When HgMnSeTe (P3m1) is calculated with r²SCAN, the magnetic moment is 1.25 μB/atom.

We ran HSE on Mg4MnSTe4 (I-4) and found that its magnetic moment is 0.50 μB/atom.

We ran LDA (VWN) on RuIr2Ge (Fm-3m) and found that its magnetic moment is 0.30 μB/atom.

When CoHfIrZr (F-43m, No. 216) is calculated with r²SCAN (remark: not the ground state), the magnetic moment is 0.44 μB/atom.

When Fe2GeMnSi (Pmm2, No. 25) is calculated with HSEsol, the magnetic moment is 1.74 μB/atom.

When Al2Co3Cu3 (Amm2, No. 38) (-0.75% (001) biaxial strain) is calculated with GGA-PBEsol (remark: doubtful), the magnetic moment is 0.29 μB/atom.

When LaMnSb2 (P4/nmm, No. 129) is calculated with EV93, the magnetic moment is 0.00 μB/atom.

When BiMnRb (P4/nmm, No. 129) is calculated with WC (remark: not the ground state), the magnetic moment is 1.48 μB/atom.